{"formula": "GeSc2Te4", "sg": "I-4m2", "case": "(100) surface, 11.7 Å film", "xc": "PBE", "E_vac − E_VBM [eV]": 4.78}
{"formula": "Ge3Si7Sn2", "sg": "P3m1", "case": "point defect Bi_Sn (next to 4 Si), 1 of 6 replaced", "xc": "r2SCAN", "density of electronic states g(E) within roughly 0.4 eV on either side of the Fermi level [states/eV per atom]": 0.178}